Calculated properties

Compound & Space group & Case & Functional & Remark & Result & observed \\
\hline
NiAgIn & F-43m & - & r2SCAN & - & λ 0.285; electronic mean free path ℓ at 300 K 15.30 nm & - \\
MnAlSn & Pnma, No. 62 & -1.6% biaxial strain parallel to (001) & HSE06 & - & calculated smallest direct gap 1.939 eV; elastic strain energy 4.700 meV/atom; mean in-plane stress σ_∥ (positive = tensile) -3.214 GPa & - \\
HfZr2Au & P4/mmm, No. 123 & - & HSE06 & - & compression modulus 115 GPa & - \\
Pb5SnS2Te4 & Pm, No. 6 & (100) plane strained biaxially by -3.6%, remaining dimensions unchanged & optB88-vdW & - & calculated smallest direct gap 0.284 eV & - \\
Ta3AlC2 & P63/mmc & +1.5% uniaxial strain along [0001], other dimensions held & r2SCAN+SOC & - & electronic density of states near the Fermi level (within about 0.4 eV) 0.169 states/eV per atom; elastic strain energy 3.604 meV/atom; σ_uniaxial (tensile > 0) 5.819 GPa & - \\
BaLaV2O5 & P4/mmm, No. 123 & - & MACE-MPA-0 (machine-learned potential) & - & wavenumber of the lowest-lying optical phonon at the Brillouin zone centre (negative if imaginary) 56.92 cm⁻¹ & - \\
NiF3 & Pm-3m & on the lattice of TiF3 & r2SCAN+rVV10 & - & Fermi velocity averaged over the Fermi surface 1.368 10⁵ m/s; spin polarization near E_F -71.29 % & - \\
SrCaCdAsSb & Cmc21, No. 36 & - & MS0 & - & cell volume per atom 29.7 Å3/atom & - \\
PtNiSi & P3m1, No. 156 & ε_[1-100] = +1.2%, uniaxial & r2SCAN & - & λ 0.243; electronic mean free path ℓ at 300 K 12.36 nm & - \\
RbAg3Te2 & P-3m1, No. 164 & - & HSE06 & - & calculated bandgap 2.60 eV & - \\
boron nitride & Fmm2, No. 42 & pressurized to 1.5 GPa & G0W0+BSE & - & E_b (lowest direct exciton) 0.695 eV; energy of the first bright exciton 5.853 eV; RI at 589 nm (incl. excitons) 2.124 & BN (hexagonal, P63/mmc) at ambient pressure: exciton binding energy 130 meV; BN (phase not stated) at ambient pressure: refractive index 2.1 (long-wavelength electronic limit) \\
aluminum monoselenide & Fm-3m, No. 225 & - & LDA & without LO-TO splitting & top zone-centre optical mode 152 cm⁻¹ & - \\
Sc3SeS & P2/m, No. 10 & cell parameters taken from In3SeS & r2SCAN & - & wavenumber of the lowest-lying optical phonon at the Brillouin zone centre (negative if imaginary) 81.18 cm⁻¹ & - \\
La2PtTe & R-3m & - & PET-OMat-S (machine-learned potential) & - & cell volume per atom 31.4 Å3/atom & - \\
In4GeBi2S & I-42m, No. 121 & - & SevenNet-l3i5 (machine-learned potential) & - & wavenumber of the lowest-lying optical phonon at the Brillouin zone centre (negative if imaginary) 37.24 cm⁻¹ & - \\
HfAgZn4 & P4/mmm, No. 123 & - & r2SCAN & - & cell volume per atom 15.7 Å3/atom & - \\
tetragonal yttrium niobate & - & +2.4% biaxial strain parallel to (001) & r2SCAN-L & - & elastic strain energy 12.93 meV/atom; mean in-plane stress σ_∥ (positive = tensile) 7.085 GPa & - \\
GeSi4C & Cm, No. 8 & - & r2SCAN & - & a-axis lattice constant 12.06 angstrom; lattice parameter b 3.580 angstrom; c-axis length 5.144 angstrom; mass density 3.250 g/cm3; mean nearest-neighbour (NN) spacing 2.088 angstrom; conventional-cell β 115.0 degrees & - \\
dimolybdenum nitride & R-3m, No. 166 & - & PBEsol & - & calculated bandgap 0.00 eV & Mo2N (phase not stated): band gap 0 eV (a metal, no gap) \\
AlBN2 & P-4m2, No. 115 & - & PET-OMat-S (machine-learned potential) & - & mean κ_lat (T = 300 K) 82.75 W/m·K; basal-plane (⊥ c) lattice thermal conductivity at T = 300 K 90.32 W/m·K; c-axis phonon thermal conductivity κ_ph at T = 300 K 67.60 W/m·K; mean κ_lat of the monoisotopic crystal at T = 300 K 84.60 W/m·K & - \\
ZrCo2Sb2 & I4/mmm, No. 139 & - & r2SCAN & - & formation energy per atom -0.04 eV atom⁻¹ & - \\
K2HgSe2 & I4/mmm, No. 139 & - & r2SCAN & - & electron effective mass 0.40 m_e & - \\
RuB & P63/mmc & - & r2SCAN & - & mass density 9.164 g/cm3; mean nearest-neighbour (NN) spacing 2.186 angstrom; a-axis lattice constant 2.855 angstrom; c-axis length 5.744 angstrom; minimum distance from Ru to any other atom 2.186 angstrom & - \\
defect chalcopyrite cobalt thiogallate & - & - & HSE06 & - & cell volume per atom 21.2 Å3/atom & - \\